Simulation summary

At the DD-PBE0 + transition-state theory with r2SCAN prefactors level, oxygen interstitial (O_i) in amorphous In-Ga oxide with In:Ga = 1:5 (site mean) (remark: a learned potential made the glass; not checked against measurements; a lower hop is often missed) shows a log10 of the lowest-barrier hop's rate per second (charge -2, the spare oxide ion moves on, at 100 °C) of 1.0, a log10 of the lowest-barrier hop's rate per second (charge -2, the spare oxide ion moves on, at 250 °C) of 4.5 and a log10 of the lowest-barrier hop's rate per second (charge -2, the spare oxide ion moves on, at 400 °C) of 6.4. According to HSE06 + transition-state theory with r2SCAN prefactors, O vacancy in amorphous Ga–Sn–Zn–O with a cation ratio Ga:Sn:Zn of 1:2:4 (site mean) (remark: a learned potential made the glass; not checked against measurements) has a log10 of the lowest-barrier hop's rate per second (charge +2, the vacancy moves, at 100 °C) of 4.5, a log10 of the lowest-barrier hop's rate per second (charge +2, the vacancy moves, at 250 °C) of 7.0 and a log10 of the lowest-barrier hop's rate per second (charge +2, the vacancy moves, at 400 °C) of 8.4. According to HISS + transition-state theory with r2SCAN prefactors, an O vacancy in amorphous In-Mg oxide (In:Mg = 5:1) (mean over sites) (remark: a learned potential made the glass; not checked against measurements) has a log10 of the lowest-barrier hop's rate per second (charge +2, the vacancy moves, at 100 °C) of 4.0, a log10 of the lowest-barrier hop's rate per second (charge +2, the vacancy moves, at 250 °C) of 6.6 and a log10 of the lowest-barrier hop's rate per second (charge +2, the vacancy moves, at 400 °C) of 8.0. According to r2SCAN + transition-state theory, an O vacancy filled by one H in amorphous In-Sn-Zn oxide, In:Sn:Zn atomic ratio 3:1:2 (site mean) (remark: a learned potential made the glass; not checked against measurements; in r2SCAN it would probably ionise first at some sites) has a log10 of the lowest-barrier hop's rate per second (charge +1, from H on metal to a hydroxyl, at 100 °C) of -0.8. At the HSE06 (relaxed in HSE06) + transition-state theory with r2SCAN prefactors level, a-In-Mg-Zn-O (In:Mg:Zn = 3:1:2) containing an H_i defect (site mean) (remark: a learned potential made the glass; not checked against measurements) shows a log10 of the lowest-barrier hop's rate per second (charge +1, the proton moves to another O, at 100 °C) of 6.4, a log10 of the lowest-barrier hop's rate per second (charge +1, the proton moves to another O, at 250 °C) of 8.2 and a log10 of the lowest-barrier hop's rate per second (charge +1, the proton moves to another O, at 400 °C) of 9.1. At the r2SCAN + transition-state theory level, an interstitial O2 molecule in amorphous InGaZnO4 (cooled at 3 K/ps) (mean over sites beside voids) (remark: a learned potential made the glass; not checked against measurements; it may sooner change its charge at most sites; a lower hop is often missed; one hop doesn't show how mobile it is) shows a log10 of the lowest-barrier hop's rate per second (charge 0, O2 moves to another place, at 100 °C) of -9.3, a log10 of the lowest-barrier hop's rate per second (charge 0, O2 moves to another place, at 250 °C) of -3.2 and a log10 of the lowest-barrier hop's rate per second (charge 0, O2 moves to another place, at 400 °C) of 0.2. At the HSE06 + transition-state theory with r2SCAN prefactors level, a-In-Ga-Sn-O (In:Ga:Sn = 1:1:1) containing an H_i defect (site mean) (remark: a learned potential made the glass; not checked against measurements) shows a log10 of the lowest-barrier hop's rate per second (charge +1, the proton moves to another O, at 100 °C) of 3.1, a log10 of the lowest-barrier hop's rate per second (charge +1, the proton moves to another O, at 250 °C) of 5.9 and a log10 of the lowest-barrier hop's rate per second (charge +1, the proton moves to another O, at 400 °C) of 7.5. According to HISS + transition-state theory with r2SCAN prefactors, a-In-Si-Zn-O (In:Si:Zn = 3:1:2) containing an H_i defect (site mean) (remark: a learned potential made the glass; not checked against measurements) has a log10 of the lowest-barrier hop's rate per second (charge +1, the proton moves to another O, at 100 °C) of 4.0, a log10 of the lowest-barrier hop's rate per second (charge +1, the proton moves to another O, at 250 °C) of 6.7 and a log10 of the lowest-barrier hop's rate per second (charge +1, the proton moves to another O, at 400 °C) of 8.2. At the HSE06 + transition-state theory with r2SCAN prefactors level, a-In-Ga-Zn-O (In:Ga:Zn = 1:1:4) containing an Cl_i defect (site mean) (remark: a learned potential made the glass; not checked against measurements; a lower hop is often missed; one hop doesn't show how mobile it is) shows a log10 of the lowest-barrier hop's rate per second (charge -1, Cl moves to another place, at 100 °C) of -8.7, a log10 of the lowest-barrier hop's rate per second (charge -1, Cl moves to another place, at 250 °C) of -2.7 and a log10 of the lowest-barrier hop's rate per second (charge -1, Cl moves to another place, at 400 °C) of 0.6. According to DD-PBE0 + transition-state theory with r2SCAN prefactors, a-In-Ga-Zn-O (In:Ga:Zn = 1:1:2) containing an F_i defect (site mean) (remark: a learned potential made the glass; not checked against measurements; a lower hop is often missed; one hop doesn't show how mobile it is) has a log10 of the lowest-barrier hop's rate per second (charge -1, F moves to another place, at 100 °C) of -2.2, a log10 of the lowest-barrier hop's rate per second (charge -1, F moves to another place, at 250 °C) of 2.1 and a log10 of the lowest-barrier hop's rate per second (charge -1, F moves to another place, at 400 °C) of 4.5. At the HSE06 + transition-state theory with r2SCAN prefactors level, hydrogen interstitial (H_i) in amorphous In-Ge oxide with In:Ge = 5:1 (site mean) (remark: a learned potential made the glass; not checked against measurements; leaves out hops that are too fast for the theory, which lowers the mean) shows a log10 of the lowest-barrier hop's rate per second (charge +1, the proton moves to another O, at 400 °C) of 8.7. According to HSE06 + transition-state theory with r2SCAN prefactors, O vacancy in amorphous In–Ga–Zn–O with a cation ratio In:Ga:Zn of 1:3:6 (site mean) (remark: a learned potential made the glass; not checked against measurements) has a log10 of the lowest-barrier hop's rate per second (charge +2, the vacancy moves, at 100 °C) of 2.9 and a log10 of the lowest-barrier hop's rate per second (charge +2, the vacancy moves, at 250 °C) of 5.8. According to DD-PBE0 + transition-state theory with r2SCAN prefactors, an interstitial O2 molecule in amorphous Ga-Zn oxide (Ga:Zn = 1:5) (mean over sites beside voids) (remark: a learned potential made the glass; not checked against measurements; it may sooner change its charge at most sites; a lower hop is often missed; one hop doesn't show how mobile it is) has a log10 of the lowest-barrier hop's rate per second (charge 0, O2 moves to another place, at 100 °C) of -10.9, a log10 of the lowest-barrier hop's rate per second (charge 0, O2 moves to another place, at 250 °C) of -4.1 and a log10 of the lowest-barrier hop's rate per second (charge 0, O2 moves to another place, at 400 °C) of -0.4.